Al2Pd5Y [I4/mmm, no. 139]
functional: MACE-MPA-0 (machine-learned potential)
ΔE_f: -0.94 eV/atom

La5P4S [I4/mmm, no. 139]
functional: r2SCAN-L
remark: doubtful: it includes the strain energy of another functional's geometry
ΔE_f: -1.93 eV/atom

V3K2RbCl18 [Imm2, no. 44]
functional: WC
remark: doubtful: it includes the strain energy of another functional's geometry
ΔE_f: -1.45 eV/atom

Sn2AuLa5 [Pbam, no. 55]
functional: OFR2
remark: doubtful: it includes the strain energy of another functional's geometry
ΔE_f: -0.75 eV/atom

LaRh4Sn6 [I-42m]
functional: PET-OMat-S (machine-learned potential)
ΔE_f: -0.60 eV/atom

PoHgSe2 [C2/m, no. 12]
functional: revTPSS
remark: doubtful: it includes the strain energy of another functional's geometry
ΔE_f: -0.13 eV/atom

ordered ZrTe0.75Se0.25 [Pm, no. 6]
functional: GGA-PBEsol
ΔE_f: -1.04 eV/atom

GaLa3O [C2/m, no. 12]
functional: SOGGA
remark: doubtful: it includes the strain energy of another functional's geometry
ΔE_f: -1.30 eV/atom

La3NTeSe [P21/m, no. 11]
functional: r²SCAN
ΔE_f: -1.85 eV/atom

Zr2HfSeSTe4 [Cm, no. 8]
functional: HSE06+D3(BJ)
remark: doubtful: it includes the strain energy of another functional's geometry
ΔE_f: -1.21 eV/atom

Sr6N2OF3 [C2/m]
functional: GGA-PBEsol
ΔE_f: -2.18 eV/atom

Sn4AuNi2 [R-3m, no. 166]
functional: SevenNet-0 (machine-learned potential)
ΔE_f: -0.24 eV/atom